With DD-PBE0 on HSE06 geometries, we obtain for a Ca-on-Hf substitution paired with interstitial Cu in monoclinic HfO2 (charge 0, spin 1/2, about C1 symmetry, nucleus: Cu with 4 O at 1.90 to 1.94 Å, 1 Ca at 2.52 Å and 1 Hf at 2.58 Å, part of the defect and with the most spin) (remark: not checked against measurements) a quadrupole coupling eQVzz/h of ⁶³Cu of 20.6 MHz.